Computed values

[HSEsol] TaRu2 (#141), (001) surface, 12.0 Å thick film: computed VBM–CBM gap = 0.00 eV
[r²SCAN] ordered In0.375Ga0.625P (#42): formation energy per atom = -0.44 eV atom⁻¹
[GGA-PBEsol] K4NaAt5 (R-3m): wavenumber of the lowest-lying optical phonon at the Brillouin zone centre (negative if imaginary) = 21.77 cm-1
[r²SCAN] barium ruthenate (BaRuO3) (#186), Fe-on-Ru substitution, doped with 16.7% iron: lattice parameter along the a axis = 5.741 Å, lattice parameter c = 5.004 Å
[HSE] KAg2VO4 (I-42m), (100) surface, 8.7 Å film: electron affinity = 3.54 eV
[GGA-PBEsol] Co2NiCu (I-4m2): computed VBM–CBM gap = 0.00 eV
[GGA-PBEsol] Sr3Pt7Zn2 (#12), In-on-Zn substitution, 1-in-6 replacement: DOS near EF (about ±0.4 eV) = 0.472 states/eV per atom
[GGA-PBEsol] BaPdAg2In4 (#166), (10-10) surface, 4.0 Å thick film: work function = 3.81 eV
[r²SCAN] Heusler HfCu2Al (#225), neutral antisite Cu on the Al sublattice, supercell size: 32 atoms: DOS near EF (about ±0.4 eV) = 0.255 states/eV per atom
[HISS] tetragonal barium tungstate, neutral interstitial O, supercell size: 24 atoms: computed widest band gap in the vicinity of the Fermi level = 6.500 eV, computed ε(lowest unoccupied) − ε(highest occupied) = 6.500 eV
[MACE-MPA-0 (machine-learned potential)] Mn4Fe4PdPtNi2 (Cm): mean atomic volume = 12.7 Å³ per atom
[PET-MAD-S 1.6 (machine-learned potential)] U2Co2In (#127), Zr-on-U substitution, 1-in-12 replacement: substitution energy = -2.01 eV
[GGA-PBEsol] Ga2Al3BAs6 (#6): computed widest band gap in the vicinity of the Fermi level = 0.464 eV, computed ε(lowest unoccupied) − ε(highest occupied) = 0.464 eV
[HSEsol] MgLaRu2Ge2 (#99), Ni-on-Ru substitution, 1-in-8 replacement: DOS near EF (about ±0.4 eV) = 0.346 states/eV per atom
[HSE12s] SrPd4Si2 (#136), (001) surface, 5.6 Å thick film: computed VBM–CBM gap = 0.00 eV
[WC] In2Ga5Sb7 (P1), S substituting for Sb (site 5 of 7), 1 in 14: computed ε(lowest unoccupied) − ε(highest occupied) = 0.000 eV
[revTPSS] Pb2CdSnSe4 (#160), (11-20) surface, 10.5 Å thick film: computed VBM–CBM gap = 0.70 eV
[GGA-PBEsol] Sc3RuAl2 (#123): DOS near EF (about ±0.4 eV) = 0.398 states/eV per atom
[GGA-PBEsol] FeRh5Pt4 (#123) (remark: not the ground state): DOS near EF (about ±0.2 eV) = 1.535 states/eV per atom, spin polarisation in the vicinity of the Fermi level = 3.77 %, G_Hill = 126.4 GPa, Young's modulus (Voigt–Reuss–Hill average) = 328.4 GPa, c11 = 465.0 GPa, c12 = 145.2 GPa
[r²SCAN] ThCu2P2 (#164), (11-20) surface, 7.9 Å thick film: ionization potential = 3.64 eV
[optB88-vdW] RbIF, (101) film, about 8 Å thick (on the ordered crystal's own axes), with Na for the outermost Rb: ionization potential = 5.06 eV
[GGA-PBEsol] Cs2LaAgI6, slab model of the (10-10) surface, film thickness ~7 Å: ionization potential = 5.07 eV
[GGA-PBEsol] HfPdAgIn (#216), Si-on-In substitution, 1-in-8 replacement: substitution energy = 0.28 eV
[HISS] HfTi2MoN4 (#164): DOS near EF (about ±0.2 eV) = 0.239 states/eV per atom
[HISS] BaLaAlS4 (#11), Sc-on-La substitution, 1-in-4 replacement: computed widest band gap in the vicinity of the Fermi level = 3.103 eV, computed ε(lowest unoccupied) − ε(highest occupied) = 3.103 eV
[HSE] NaNiO2 (P21/c), (010) surface, 13.5 Å film: ionization potential = 5.05 eV
[MACE-MPA-0 (machine-learned potential)] Ba2AlSiP (#11): G_Hill = 13.68 GPa, Young's modulus (Voigt–Reuss–Hill average) = 36.52 GPa, ν (Hill average) = 0.335, longitudinal wave speed cL in a polycrystal = 3.873 km/s, transverse wave speed cT in a polycrystalline solid = 1.931 km/s, Debye temperature from elastic constants = 201.8 K
[r²SCAN] Pt3Au2 (#164), neutral Pt vacancy (next to 6 Au and 6 Pt), supercell size: 35 atoms: DOS near EF (about ±0.4 eV) = 0.905 states/eV per atom
[GGA-PBEsol] Ti4RuPd (#123), (110) surface, 8.6 Å thick film: surface energy σ = 2.26 J/m2
[SevenNet-0 (machine-learned potential)] Hf3TiCr2Si4 (Amm2): G_Hill = 59.15 GPa, Young's modulus (Voigt–Reuss–Hill average) = 158.4 GPa, max. Γ phonon freq. (computed cell) = 489.7 cm-1, ν (Hill average) = 0.339, longitudinal wave speed cL in a polycrystal = 5.351 km/s, transverse wave speed cT in a polycrystalline solid = 2.643 km/s
[r²SCAN] Mg7Au (#225), neutral N interstitial, supercell size: 64 atoms (remark: doubtful: the cell's symmetry or starting geometry may have kept it from a lower structure): DOS near EF (about ±0.4 eV) = 0.391 states/eV per atom
[PBEsol+DMFT] Nb8BC3 (#12): computed VBM–CBM gap = 0.00 eV